Computed values

Q: What does a mean-field microkinetic model on rev-vdW-DF2 (worse than guessing on published processes) give for thermal ALD of Rh on the Rh(111) surface from alternating pulses of RhH(CO)4 and 1,3-cyclohexadiene (CHD) (doses: 10 Pa for 2 s then 100 Pa for 10 s, with 5 s purges, chd: 1,3-cyclohexadiene) (remark: this model missed its lab check; the model has no sink for the precursor's carbon, so any that stays limits growth; unlimited, CVD-like growth from an endless supply of gas, with solid C favoured)?
A: The net Rh gain per ALD cycle at a substrate temperature of 100 °C is 8.0 atoms/nm², the net Rh gain per ALD cycle at a substrate temperature of 200 °C is 4500 atoms/nm², the net Rh gain per ALD cycle at a substrate temperature of 300 °C is 140000 atoms/nm² and the net Rh gain per ALD cycle at a substrate temperature of 400 °C is 140000 atoms/nm².

Q: What does HSE06 ΔSCF on r2SCAN+rVV10 geometries give for a surface Hf atom (bonded to 4 F and 4 O; 2.2 Å below the adsorbate-free surface's top heavy atom) beside reacted AlMe3 (split into CH3Al (on F) and C2H6 (with no bond to the surface)) on fluorinated monoclinic HfO2(-111) with a surface F density of 18.3 × 10¹⁴ cm⁻² (surface concentration Γ = 0.76 nm⁻²) (remark: its lab check passed, but had no case like this; the surface is metastable, as it has a lower form; its calibration, in a metal, may not carry over; other products may be lower; less sure, as electrons probably drifted into a level that the hole pulls down; less sure for a transition metal in a compound)?
A: The Hf 4f7/2 XPS peak position on a binding-energy scale zeroed at the adsorbate-free surface's vacuum level and calibrated with one measured line is 24.86 eV.